Simulation summary

HSEsol gives hexagonal Re2C (P6_3/mmc) a formation energy of -0.17 eV per atom.
PBE+D3 gives alpha-bismuth trioxide (P2_1/c) a calculated band-gap energy of 2.20 eV. In the lab, it shows a band gap of 2.85 eV (α, monoclinic).
PBE0, Reuss's bound, as under hydrostatic pressure predicts that PdCrO2 (R-3m) has a bulk modulus K of 182 GPa.
vdW-DF-cx gives Lu2O3 (Ia-3) an elastic stiffness constant C33 of 242 GPa, an elastic stiffness constant C44 of 79.3 GPa and an elastic stiffness constant C66 of 79.3 GPa.